DFT results

α-AlF3 (11-20), reaction Al* + 3 F* + 3 Hhfac(g) → Al vacancy + Al(hfac)3(g) + 3 HF(g) at a top Al atom (originally bonded to 5 F), cell area 1.39 nm² / ωB97M-V//r2SCAN+rVV10 (remark: r2SCAN+rVV10 missed its lab check on which materials etch) / overall reaction energy per removed atom: 2.47 eV
amorphous phase of In-Ga-Zn-O with 2:1:3 cation stoichiometry, Zn atom (bonded to 3 O at 1.87 to 1.93 Å), quenched sample no. 1, free of defects / r2SCAN with semicore states (remark: such values missed their lab check; a learned potential made the glass) / ⁶⁷Zn quadrupole coupling C_Q (eQV_zz/h): 56.1 MHz
bare Pt(111), reaction HfCp2Cl2 → Hf(C5H5)Cl2* + C5H5* (HfCp2Cl2 = dichlorobis(cyclopentadienyl)hafnium), 1.07 nm² cell / optB88-vdW//r2SCAN+rVV10 (remark: r2SCAN+rVV10 missed its lab check on barriers; a lower, reacted state exists; its electronic state is in doubt; the saddle covers only part of the step; the saddle may be that of another motion) / activation energy from the adsorbed state: 0.41 eV
MeOH adsorbed on bare bixbyite Y2O3(111), coverage 0.52 per nm², intact / r2SCAN+rVV10 (remark: at best metastable, as a reacted form is lower in r2SCAN+rVV10) / distortion energy of the surface on adsorption: 0.10 eV / E(adsorbate in adsorbed geometry) − E(relaxed free adsorbate): 0.10 eV / interaction energy of the deformed adsorbate and surface: -1.33 eV / ΔE_c,nl on adsorption (nonlocal dispersion term): -0.15 eV / ZPE change on adsorption: 0.04 eV / highest-frequency harmonic mode of the adsorbate: 3114 cm⁻¹
the reaction Al(CH3CH(CH2)CH3)F2* → AlF2* + CH3CH(CH2)CH3* on Al-terminated RuAl(100) / rev-vdW-DF2 (remark: this method missed its lab check) / activation energy from the adsorbed reactant: 1.18 eV / E_TS − E(gas-phase reactant): -1.41 eV
gaseous NiCp(OH), name: (cyclopentadienyl)(hydroxo)nickel / ωB97M-V without VV10//ωB97X-D3(BJ) / μ: 1.87 D
a-Al2O3 (7.2 OH/nm²), reaction O-H* + WCl5 → O-WCl4* + HCl at a full inhibitor layer of (dimethylamino)trimethylsilane (bound by SiMe3(NMe2) + H* → SiC3H9* + C2H7N; 2.7 per nm²), supercell area of 1.11 nm² / HSE06-D3(BJ)//r2SCAN+rVV10 (remark: not checked against measurements; from a constrained structure, not a true saddle; one patch of a glass that a learned potential made; the slab has a lower form) / ΔE_TS (vs. separated reactants): 0.51 eV / activation energy from the adsorbed state: 1.38 eV / increase in TS energy caused by the inhibitor, relative to the uninhibited surface, each at its best site: 2.05 eV
gas-phase reaction AlH2(OtBu) → AlH2(OH) + Me2C=CH2 / ωB97M(2)//PBE0-D3(BJ) (remark: not checked against measurements) / reaction enthalpy ΔH_r at T = 298 K: 58.7 kJ/mol
Y-doped ZnO (P63mc, 6.25% of Zn sites substituted, 2.6×10²¹ cm⁻³), neutral dopants on a regular lattice, r2SCAN cell of the dopant-free crystal, SOC off / HSE06 on r2SCAN geometries (remark: not checked against measurements) / scattering potential of the dopant for conduction electrons (product of cell volume and r.m.s. matrix element, wave vector change 0.60 Å⁻¹, 1.05 eV from the band edge): 42 eV Å³
free-standing HfO2 slab (parent phase: antipolar orthorhombic Pbca, orientation: (100), cation layers: 6), indices based on a 10.0 × 5.2 × 5.0 Å unit cell, bare surfaces / r2SCAN+rVV10 (remark: this method missed its lab check) / cation layer 1–2 spacing change vs. bulk (layer 1 at surface, avg. of both sides): -2.2 % / cation layer 2–3 spacing change vs. bulk (layer 1 at surface, avg. of both sides): 0.2 % / cation layer 3–4 spacing change vs. bulk (layer 1 at surface, avg. of both sides): -0.1 %
α-gallium oxide [R-3c], Al_Ga defect / r2SCAN with HSE06 band edges + a polaron self-interaction correction (remark: such peaks were too low in GaN) / peak emission energy E_em for electron capture at charge +1 (if radiative): 2.54 eV
Al-terminated θ-CuAl2(110) under a thin melt-quenched SiO2 layer deposited with about 4 extra O atoms per nm², layer of 43 atoms per nm², mean of 2 samples, cut with its top layer 1.35 Å above the next (Al) layer, termination variant 1, 163 Å² surface cell / LAK + Boltzmann transport (remark: the same calculation in r2SCAN missed its lab check on pure metals; a learned potential made the layer) / drift-momentum loss fraction 1 − p on electron scattering (specular = 0): 0.748 / direction-averaged (ρ − ρ_bulk)·d per surface of a thick film: 10.05 μΩ cm nm / thickness-normalized surface resistivity contribution, Δρ·t per surface, thick film, [001] current direction: 9.12 μΩ cm nm / thickness-normalized surface resistivity contribution, Δρ·t per surface, thick film, [1-10] current direction: 10.99 μΩ cm nm
reaction Ir(MeCp)(chd)* → Ir(cyclo[C(CH2)CHCHCHCH])(chd)* + H* on Ir(111), chd: 1,3-cyclohexadiene / harmonic transition-state theory on rev-vdW-DF2 (remark: this method missed its lab check on barriers) / log10 of the forward rate coefficient in s⁻¹ at 200 °C: 7.7 / log10 of the forward rate coefficient in s⁻¹ at 300 °C: 8.8 / log10 of the forward rate coefficient in s⁻¹ at 400 °C: 9.5 / log10(k_rev/s⁻¹) at 300 °C, per site at unit coverages: -15.4 / log10 of the probability of reaction per surface impingement from the gas at 300 °C: -0.1
dissociative ionization of gas-phase SiOI2 by electron impact to give SiOI⁺ + I + 2e⁻ / r2SCAN-D4//ωB97X-D3(BJ) (remark: not checked against measurements) / thermochemical threshold at 0 K: 11.46 eV
Cd atom at the [1-100]-axis symmetric tilt grain boundary on the (11-21) plane of hcp Ti, energetically preferred site, 0.74 nm² of boundary area per solute atom / r²SCAN / minimum Cd-Ti distance from the solute: 2.81 Å / volume of the Voronoi polyhedron around the Cd solute: 18.0 Å^3
a-InGaZnO4 (6.9 OH/nm²), C atom (bonded to 3 H and C) of intact adsorbed EtOH, 0.86 nm⁻² coverage / r2SCAN ΔSCF on r2SCAN+rVV10 geometries (remark: its lab check passed, but had no case like this; one small patch, and a learned potential made the glass; the surface is metastable, as it has a lower form) / C 1s XPS peak position on a binding-energy scale zeroed at the adsorbate-free surface's vacuum level and calibrated with one measured line: 289.88 eV
acid hydrolysis of the Si–N bond in the SiCN cluster model Si(CH3)2(NH2)-NHSiH3 by aqueous H3O⁺, explicit solvation by 3 further H2O, 1 mol dm⁻³ etchant, by an associative mechanism / PBE0-D3(BJ)/SMD//B3LYP-D4 (remark: this method missed its lab check) / Gibbs free energy of the product complex relative to the separated reactants at 25 °C: -60.2 kJ/mol
the first intermediate in the aqueous cleavage of the Hf-O bond of Hf(OH)3-OHf(OH)3 (a cluster model of HfO2) by HF2⁻, 2 further explicit waters, etchant at 1 mol/L, a path on which the metal first binds the new group; at this point: with the bond whole and a new group other than water on the metal / ωB97M-V/SMD//B3LYP-D4 / Hf(central)–O(leaving) Wiberg index: 0.78 / q_IAO(central Hf): 1.72 e / IAO atomic charge on the departing O atom: -0.88 e / WBI(Hf–F, new bond): 0.58
wurtzite cadmium selenide, Hf_Cd defect / r2SCAN+rVV10 / net atomic charge of Hf from Bader analysis, defect charge state +2: 2.06 e
RuO4 + NH3 → RuO2(NH2O)(OH) (addition, gas phase) / ωB97X-D3(BJ) / Hirshfeld partial charge on Ru in the reaction product: 0.87 e / Hirshfeld partial charge on N in the reaction product: -0.16 e
gas-phase dissociation MoO2Cl(NMe2) → MoO2(NMe2) + Cl / PBE0-D3(BJ)//ωB97X-D3(BJ) (remark: not checked against measurements) / ΔE_diss(0 K): 4.34 eV
amorphous indium-gallium oxide (1:2 In:Ga), O atom (bonded to 2 In and 1 Ga; 2.92 Å from the defect) at interstitial H (charge +1; as a hydroxyl; nearest metals Ga at 2.3 Å, In at 2.5 Å, Ga at 2.7 Å, Ga at 2.8 Å and In at 3.1 Å) / HSE06 on r2SCAN geometries (remark: such values missed their lab check; a learned potential made the glass) / NQCC C_Q for ¹⁷O: 5.34 MHz
amorphous In-Ga-Zn oxide (In:Ga:Zn = 3:1:2), O atom (bonded to 3 In and 1 Zn; 3.35 Å from the defect) (the lower in coupling of 2 such) at interstitial H (charge -1; as a hydroxyl; nearest metals Zn at 2.4 Å, Zn at 2.4 Å, Zn at 2.5 Å, In at 2.8 Å and In at 2.9 Å) / LAK on r2SCAN geometries (remark: such values missed their lab check; a learned potential made the glass; metals trap two of the electrons, and in HSE06 such forms are almost never as stable as charge +1) / NQCC C_Q for ¹⁷O: -2.66 MHz
CH2CO on Ni-terminated δ-Ni2Si(100), axes b < a < c / RPBE//rev-vdW-DF2 (remark: the same calculation in rev-vdW-DF2 missed its lab check) / surface binding energy of the adsorbate, E_b (negative if bound): -0.68 eV / ΔE_f (vs. CH4(g), H2O(g), H2(g)): 3.28 eV